compound	symmetry	system	observed	functional	result
ZrFe3	No. 194	-	-	r2SCAN	ρ 7.51 g/cm³; energy relative to competing phases 24 meV atom⁻¹; E_coh per atom 5.05 eV atom⁻¹; density of states at the Fermi level 0.50 per eV per atom
Hf36CuSi17C18	No. 187	-	-	r2SCAN	ρ 10.70 g/cm³; energy relative to competing phases 133 meV atom⁻¹; E_coh per atom 7.07 eV atom⁻¹; density of states at the Fermi level 0.38 per eV per atom
CoHF3	No. 62	-	-	r2SCAN+U	ρ 3.45 g/cm³; energy relative to competing phases 45 meV atom⁻¹
MnFe5Al6	No. 65	-	-	r2SCAN	ρ 5.30 g/cm³; energy relative to competing phases -9 meV atom⁻¹; E_coh per atom 4.28 eV atom⁻¹; density of states at the Fermi level 0.35 per eV per atom
LiPdSn2	R3m	-	-	r2SCAN+rVV10	ρ 6.95 g/cm³; energy relative to competing phases 32 meV atom⁻¹; E_coh per atom 3.67 eV atom⁻¹; density of states at the Fermi level 0.28 per eV per atom
BaSn3O4	No. 14	-	-	r2SCAN+rVV10	ρ 5.58 g/cm³; energy relative to competing phases 176 meV atom⁻¹; E_coh per atom 4.79 eV atom⁻¹
CN	R-3m	-	-	r2SCAN	ρ 1.88 g/cm³; energy relative to competing phases 310 meV atom⁻¹; E_coh per atom 5.90 eV atom⁻¹
Bi3InSn2Se8	C2/m	-	density = 6.954 g/cm³ (monoclinic, calculated from X-ray cell)	r2SCAN+rVV10	ρ 6.91 g/cm³; E_coh per atom 3.22 eV atom⁻¹
LiCu2F5	No. 15	-	-	r2SCAN	ρ 4.40 g/cm³; energy relative to competing phases 52 meV atom⁻¹; E_coh per atom 3.84 eV atom⁻¹
La5Te4I	I4/m	-	-	r2SCAN+rVV10	ρ 6.56 g/cm³; energy relative to competing phases 27 meV atom⁻¹; E_coh per atom 4.97 eV atom⁻¹; density of states at the Fermi level 0.68 per eV per atom
chalcopyrite-type CuPN2	-	without spin polarization	-	r2SCAN	ρ 5.32 g/cm³; E_coh per atom 4.48 eV atom⁻¹
Y12Co5Bi	No. 71	-	-	r2SCAN	ρ 5.76 g/cm³; energy relative to competing phases -13 meV atom⁻¹; E_coh per atom 4.40 eV atom⁻¹; density of states at the Fermi level 0.53 per eV per atom
ordered In0.25Ga1.75Se5	No. 8	-	-	rev-vdW-DF2	ρ 5.12 g/cm³; energy relative to competing phases 24 meV atom⁻¹
Sn2Te3	No. 62	-	-	vdW-DF3-opt2	ρ 6.38 g/cm³; energy relative to competing phases 65 meV atom⁻¹; density of states at the Fermi level 0.21 per eV per atom
L12 Pd3Sn	Pm-3m	-	-	r2SCAN	ρ 11.35 g/cm³; energy relative to competing phases -41 meV atom⁻¹; E_coh per atom 4.39 eV atom⁻¹; density of states at the Fermi level 0.21 per eV per atom
CrB-type PrNi	-	-	-	r2SCAN	ρ 7.44 g/cm³; energy relative to competing phases -12 meV atom⁻¹; density of states at the Fermi level 0.77 per eV per atom
Y8Si7CO28	No. 8	-	-	r2SCAN0	ρ 4.10 g/cm³; energy relative to competing phases 58 meV atom⁻¹
Ti47MnIn16	No. 8	-	-	r2SCAN	ρ 5.90 g/cm³; energy relative to competing phases 9 meV atom⁻¹; E_coh per atom 4.28 eV atom⁻¹; density of states at the Fermi level 0.65 per eV per atom
HfNb5C6	No. 12	-	-	r2SCAN	ρ 8.66 g/cm³; energy relative to competing phases 4 meV atom⁻¹; E_coh per atom 7.74 eV atom⁻¹; density of states at the Fermi level 0.33 per eV per atom
Cu8Ge	Cmcm	-	-	r2SCAN+rVV10	ρ 9.19 g/cm³; energy relative to competing phases 0 meV atom⁻¹; E_coh per atom 4.12 eV atom⁻¹; density of states at the Fermi level 0.25 per eV per atom
La3GeTe2	Immm	-	-	r2SCAN+rVV10	ρ 6.27 g/cm³; energy relative to competing phases 14 meV atom⁻¹; E_coh per atom 5.27 eV atom⁻¹; density of states at the Fermi level 0.36 per eV per atom
La3Rh7As4	No. 12	-	-	r2SCAN	ρ 9.42 g/cm³; energy relative to competing phases 54 meV atom⁻¹; E_coh per atom 5.32 eV atom⁻¹; density of states at the Fermi level 0.64 per eV per atom
Ta6Nb	No. 148	-	-	r2SCAN	ρ 15.53 g/cm³; energy relative to competing phases 7 meV atom⁻¹; E_coh per atom 7.68 eV atom⁻¹; density of states at the Fermi level 1.24 per eV per atom
BiNiO(AsO4)	No. 2	-	-	r2SCAN+U+rVV10	ρ 6.85 g/cm³; energy relative to competing phases 3 meV atom⁻¹